YAu4Sn (space group P6/mmm) was studied in DFT-r2SCAN, where its enthalpy of formation equals -0.47 eV per atom.